Simulation summary

We ran one-shot HSE06 on r2SCAN+rVV10 orbitals and geometries on a free-standing (110) film of 8 cation layers cut from polar orthorhombic (Pca21) HfO2 (polar axis c, with 1 × (O replaced by 2 F) on each face per 36 Å² cell) (remark: not checked against measurements; the k-mesh can miss a band edge) and found that its electron affinity (from the bulk band edge, mean of both faces) is 2.88 eV.

When a free-standing (100) film of 6 cation layers cut from antipolar orthorhombic (Pbca) ZrO2 (indexed on a 10.1 × 5.3 × 5.1 Å cell, in-plane lattice relaxed, with areas as cut, bare) is calculated with one-shot HSE06 on r2SCAN+rVV10 orbitals and geometries (remark: not checked against measurements; the k-mesh can miss a band edge), the electron affinity (from the bulk band edge, mean of both faces) is 3.05 eV.

When a free-standing (100) film of 6 cation layers cut from brookite (Pbca) TiO2 (indexed on a 9.2 × 5.4 × 5.1 Å cell, with 1 NH3 taken up on each face per 28 Å² cell) is calculated with HSE06 on r2SCAN+rVV10 geometries (remark: not checked against measurements; sensitive to the arrangement of H; the k-mesh can miss a band edge), the electron affinity (from the bulk band edge, mean of both faces) is 3.00 eV.

When a free-standing (101) film of 2 cation layers cut from tetragonal (P42/nmc) Hf0.5Zr0.5O2 (indexed on a 3.6 × 3.6 × 5.2 Å cell, Hf and Zr in alternate planes, bare) is calculated with HSE06 on r2SCAN+rVV10 geometries (remark: not checked against measurements; the k-mesh can miss a band edge), the electron affinity (from the bulk band edge, face with the higher vacuum level) is 2.43 eV and the electron affinity (from the bulk band edge, face with the lower vacuum level) is 2.40 eV.

When free-standing rs-MgO(100) (bulk space group Fm-3m, thickness of 8 cation layers) (2×2 surface unit cell, area 35 Å², NH3 adsorbed on both sides, 1 on each) is calculated with one-shot HSE06 on r2SCAN+rVV10 orbitals and geometries (remark: not checked against measurements; sensitive to the arrangement of H; the k-mesh can miss a band edge), the electron affinity (from the bulk band edge, mean of both faces) is -1.86 eV.

When a free-standing α-Al2O3(0001) thin film (corundum, R-3c, 8 cation layers) (hkl in the 4.8 × 4.8 × 13.0 Å cell setting, O → 2 F substitution at a coverage of 1 per 20 Å² on each surface) is calculated with one-shot HSE06 on r2SCAN+rVV10 orbitals and geometries (remark: not checked against measurements; the k-mesh can miss a band edge), the electron affinity (from the bulk band edge, mean of both faces) is 3.24 eV.